Computed values

an O vacancy near the interface of HfO2/SiO2 on Si(001), 0.1 Å into the amorphous SiO2 from interface 3, the second interface of SiO2 with HfO2, total charge +1, reaction: H in the O vacancy → the vacancy + H on a nearby anion by r2SCAN meta-GGA (remark: one path at one site in one model; not checked against measurements) => forward activation energy 2.12 eV, reverse activation energy 0.14 eV, reaction energy, ΔE 1.98 eV
AsGaIn≡As• centre near the interface of Al2O3 on As-terminated In0.5Ga0.5As(001), 1.4 Å into the In0.5Ga0.5As from interface 2, the lower As-terminated (001) face of In0.5Ga0.5As against Al2O3, total charge 0, reaction: among the atoms of As• + HF, a step that breaks As-H and forms As-H by LC-ωPBE (remark: one path at one site in one model; a more direct path may be much lower; the dangling bond's spin starts on another atom; more than one step, with one saddle converged; not checked against measurements) => forward activation energy 2.92 eV
normal Si-Si bond near the interface between SiO2 and Si0.75Ge0.25(001) strained to the Si lattice constant, 1.6 Å into the Si0.75Ge0.25 from interface 1, total charge +1, reaction: Si-H-Si → Si-Si + H on a nearby anion by HISS (remark: one path at one site in one model; not checked against measurements) => forward activation energy 1.73 eV
a Ge dangling bond (backed by two Si and one Ge) near the interface of SiO2 on relaxed Si0.5Ge0.5(001), 0.9 Å into the Si0.5Ge0.5 from interface 1, total charge +1, reaction: Ge-H + H on an anion → bare Ge + H2 by HSE06 hybrid DFT (remark: one path at one site in one model; the reactants have a lower arrangement; this method missed its lab check) => forward activation energy 0.66 eV, reaction energy, ΔE 0.15 eV
a Si dangling bond (backed by three N) near the interface of Si3N4 on the polar faces of GaN, 1.0 Å into the amorphous Si3N4 from interface 2, the N face, (000-1), of GaN against Si3N4, total charge +1, reaction: Si-H + H on an anion → bare Si + H2 by r2SCAN meta-GGA (remark: one path at one site in one model; the bonds that change differ from those named; not checked against measurements) => forward activation energy 1.87 eV, reverse activation energy 0.37 eV, reaction energy, ΔE 1.50 eV
regular indium-oxygen bond near the interface of amorphous SiO2 on amorphous InGaZnO4, 1.8 Å into the amorphous InGaZnO4 from interface 1, total charge 0, reaction: among the atoms of In-O + HF, a step that breaks In-O, In-O, Zn-O, Zn-F, Zn-O and O-H and forms In-O, In-F, Zn-O, Zn-O and O-H by r2SCAN+rVV10 (remark: one path at one site in one model; a more direct path may be much lower; may include a change elsewhere in the stack; not checked against measurements) => forward activation energy 1.06 eV, reverse activation energy 1.10 eV
near-interface N-Si2 dangling bond in the Si4O5N2/Si(001) system, 3.7 Å into the amorphous Si4O5N2 from interface 2, total charge 0, reaction: N-H + H′2 → N-H′ + HH′ by r2SCAN+rVV10 (remark: one path at one site in one model; not checked against measurements) => forward activation energy 3.25 eV, reverse activation energy 3.12 eV, reaction energy, ΔE 0.13 eV
N dangling bond (back-bonded to two Si) near the nitrided SiO2/Si(110) interface, 0.3 Å into the amorphous SiO2 from interface 2, total charge +1, reaction: N-H + H in a bond of the channel → bare N + H2 by HSE06 hybrid DFT (remark: one path at one site in one model; a route with other bond changes is lower; not checked against measurements) => forward activation energy 2.35 eV
vacant O site near the boundary between non-crystalline HfO2 and non-crystalline In2O3, 1.0 Å into the amorphous HfO2 from interface 1, total charge +2, reaction: among the atoms of H in the O vacancy + H on a nearby anion, a step that breaks In-H, Hf-H and O-H and forms In-H, Hf-H and O-H by r2SCAN meta-GGA (remark: one path at one site in one model; a more direct path may be much lower; not checked against measurements) => forward activation energy 1.50 eV, reverse activation energy 1.50 eV
near-interface Ga dangling bond with three N back-bonds at SiO2 on both polar faces of Al0.25Ga0.75N, 0.6 Å into the Al0.25Ga0.75N from interface 1, the metal face, (0001), of Al0.25Ga0.75N against SiO2, total charge 0, reaction: Ga• + HF → Ga-F + H by RPBE (remark: one path at one site in one model; the released atom ends up bonded, not free; an end point may not be fully relaxed; a doubtful saddle; no saddle lies above both ends; more than one step, with one saddle converged; not checked against measurements) => forward activation energy 0.00 eV
an S vacancy near the interface of amorphous HfO2 on monolayer WS2, 1.5 Å into the monolayer WS2 from interface 1, total charge 0, reaction: the S vacancy + H2 → 2 H on its cations by r2SCAN+rVV10 (remark: one path at one site in one model; not checked against measurements) => forward activation energy 0.62 eV, reverse activation energy 1.12 eV, reaction energy, ΔE -0.50 eV
near-interface Ga dangling bond with three N back-bonds at Si3N4 on both polar faces of Al0.25Ga0.75N, 0.6 Å into the Al0.25Ga0.75N from interface 1, the metal face, (0001), of Al0.25Ga0.75N against Si3N4, total charge 0, reaction: Ga• + H2 → Ga-H + H by HSE06 hybrid DFT (remark: one path at one site in one model; the released atom ends up bonded, not free; an end point may not be fully relaxed; more than one step, with one saddle converged; the path dips below its start; not checked against measurements) => forward activation energy 0.37 eV
an O vacancy near the interface of amorphous ZrO2 on amorphous Al2O3, 0.6 Å into the amorphous ZrO2 from interface 1, total charge +1, reaction: H in the O vacancy → the vacancy + H on a nearby anion by HISS (remark: one path at one site in one model; not checked against measurements) => forward activation energy 2.61 eV, reverse activation energy 0.50 eV, reaction energy, ΔE 2.11 eV
vacant O site near the boundary between non-crystalline Al2O3 and non-crystalline InGaZnO4, 5.1 Å into the amorphous Al2O3 from interface 2, total charge 0, reaction: the O vacancy + H2 → 2 H on its cations by r2SCAN+rVV10 (remark: one path at one site in one model; not checked against measurements) => forward activation energy 0.57 eV, reverse activation energy 1.64 eV, reaction energy, ΔE -1.07 eV
vacant O site near the boundary between non-crystalline HfO2 and non-crystalline In3GaZn2O8, 0.5 Å into the amorphous In3GaZn2O8 from interface 1, total charge 0, reaction: the O vacancy + H2 → 2 H on its cations by RPBE (remark: one path at one site in one model; not checked against measurements) => forward activation energy 1.10 eV, reverse activation energy 0.78 eV, reaction energy, ΔE 0.33 eV
As dangling bond with three Ga back bonds close to the interface of HfO2 on (110) GaAs, 1.2 Å into the GaAs from interface 2, the lower (110) face of GaAs against HfO2, total charge 0, reaction: As• + H2 → As-H + H by HISS (remark: one path at one site in one model; the dangling bond's spin starts on another atom; the released atom ends up bonded, not free; not checked against measurements) => forward activation energy 0.93 eV, reverse activation energy 1.08 eV, reaction energy, ΔE -0.15 eV
vacant O site near the boundary between non-crystalline Al2O3 and non-crystalline InGaZn4O7, 5.2 Å into the amorphous Al2O3 from interface 1, total charge +2, reaction: H in the O vacancy + H on a nearby anion → the vacancy + H2 by r2SCAN meta-GGA (remark: one path at one site in one model; an end point may not be fully relaxed; may include a change elsewhere in the stack; more than one step, with one saddle converged; the reactants have a lower arrangement; not checked against measurements) => forward activation energy 0.02 eV
C dangling bond with three Si back bonds near the interface of SiO2 on 4H-SiC{0001} polar faces, 0.8 Å into the 4H-SiC from interface 2, the C face, (000-1), of 4H-SiC against SiO2, total charge +1, reaction: C-H + H on an anion → bare C + H2 by HSE06 hybrid DFT (remark: one path at one site in one model; this method missed its lab check) => forward activation energy 3.89 eV, reverse activation energy 0.43 eV, reaction energy, ΔE 3.46 eV
regular Al-O bond near the interface of amorphous Al2O3 on β-Ga2O3(-201), 1.7 Å into the amorphous Al2O3 from interface 1, total charge 0, reaction: among the atoms of Al-O + H2, a step that breaks Al-O and forms Al-H by HSE06 hybrid DFT (remark: one path at one site in one model; a more direct path may be much lower; an end point may not be fully relaxed; the path dips below its start; not checked against measurements) => forward activation energy 0.19 eV
an O vacancy near the interface of amorphous HfO2 on amorphous Al2O3, 1.9 Å into the amorphous HfO2 from interface 1, total charge +2, reaction: H in the O vacancy + H on a nearby anion → the vacancy + H2 by r2SCAN meta-GGA (remark: one path at one site in one model; the reactants have a lower arrangement; not checked against measurements) => forward activation energy 0.60 eV, reaction energy, ΔE -1.81 eV
a regular Al-O bond near the interface of Al2O3 on Ga-terminated GaAs(001), 1.2 Å into the amorphous Al2O3 from interface 1, the upper cation-terminated (001) face of GaAs against Al2O3, total charge 0, reaction: Al-O + HF → Al-F + H-O by RPBE (remark: one path at one site in one model; the bonds that change differ from those named; may include a change elsewhere in the stack; the start is hardly a minimum; not checked against measurements) => forward activation energy 0.03 eV, reaction energy, ΔE -1.38 eV
Ge3≡Ge• dangling bond near the GeO2/Ge(001) interface, 1.5 Å into the Ge from interface 2, total charge 0, reaction: Ge• + H2 → Ge-H + H by RPBE (remark: one path at one site in one model; the released atom ends up bonded, not free; not checked against measurements) => forward activation energy 1.28 eV
vacant O site near the boundary between non-crystalline Al2O3 and non-crystalline InGa3Zn2O8, 1.9 Å into the amorphous Al2O3 from interface 2, total charge +1, reaction: H in the O vacancy → the vacancy + H on a nearby anion by HISS (remark: one path at one site in one model; more than one step, with one saddle converged; not checked against measurements) => forward activation energy 2.88 eV, reverse activation energy 0.89 eV
vacant O site near the boundary between non-crystalline HfO2 and non-crystalline InGaZn4O7, 6.6 Å into the amorphous InGaZn4O7 from interface 2, total charge 0, reaction: the O vacancy + H2 → 2 H on its cations by RPBE (remark: one path at one site in one model; not checked against measurements) => forward activation energy 0.88 eV, reverse activation energy 0.98 eV, reaction energy, ΔE -0.10 eV
regular zirconium-oxygen bond near the interface of amorphous ZrO2 on amorphous SiO2, 2.1 Å into the amorphous ZrO2 from interface 1, total charge 0, reaction: Zr-O + H2O → Zr-OH + H-O by r2SCAN+rVV10 (remark: one path at one site in one model; the bonds that change differ from those named; an end point may not be fully relaxed; may include a change elsewhere in the stack; more than one step, with one saddle converged; not checked against measurements) => forward activation energy 1.78 eV
vacant O site near the boundary between non-crystalline HfO2 and non-crystalline InGa3Zn2O8, 2.5 Å into the amorphous InGa3Zn2O8 from interface 1, total charge +1, reaction: H in the O vacancy → the vacancy + H on a nearby anion by r2SCAN meta-GGA (remark: one path at one site in one model; not checked against measurements) => forward activation energy 0.75 eV, reverse activation energy 0.72 eV, reaction energy, ΔE 0.03 eV
O vacancy near the interface of amorphous Al2O3 on the (001) surface of bixbyite In2O3, 0.1 Å into the amorphous Al2O3 from interface 1, total charge +2, reaction: H in the O vacancy + H on a nearby anion → the vacancy + H2 by HISS (remark: one path at one site in one model; an end point may not be fully relaxed; may include a change elsewhere in the stack; more than one step, with one saddle converged; the reactants have a lower arrangement; not checked against measurements) => forward activation energy 0.18 eV
three-coordinated Si defect (2 × Si, 1 × O neighbors) near the interface of Si(001) with Al2O3, 0.6 Å into the Si from interface 1, the upper (001) face of Si against Al2O3, total charge 0, reaction: Si-H + H2O → Si-OH + H2 by HSE06 hybrid DFT (remark: one path at one site in one model; not checked against measurements) => forward activation energy 1.28 eV, reverse activation energy 1.21 eV, reaction energy, ΔE 0.07 eV
O vacancy near the interface of monoclinic-phase HfO2(001) on an amorphous SiO2 layer, 1.5 Å into the monoclinic HfO2 from interface 1, total charge +2, reaction: H in the O vacancy + H on a nearby anion → the vacancy + H2 by HSE06 hybrid DFT (remark: one path at one site in one model; not checked against measurements) => forward activation energy 1.67 eV, reverse activation energy 0.22 eV, reaction energy, ΔE 1.45 eV
regular Hf-O bond near the interface of orthorhombic Hf0.5Zr0.5O2(100) on amorphous SiO2, 0.2 Å into the orthorhombic Hf0.5Zr0.5O2 from interface 1, total charge 0, reaction: among the atoms of Hf-O + H2O, a step that breaks Hf-O, O-Si and O-H and forms O-H by RPBE (remark: one path at one site in one model; a more direct path may be much lower; not checked against measurements) => forward activation energy 0.94 eV, reverse activation energy 0.82 eV
Si3≡Si• dangling bond near the HfO2/Si(001) interface, 0.6 Å into the Si from interface 1, the upper (001) face of Si against HfO2, total charge 0, reaction: Si• + H2 → Si-H + H by r2SCAN+rVV10 (remark: one path at one site in one model; the released atom ends up bonded, not free; the same calculation in HSE06 missed its lab check) => forward activation energy 1.03 eV, reverse activation energy 0.71 eV, reaction energy, ΔE 0.32 eV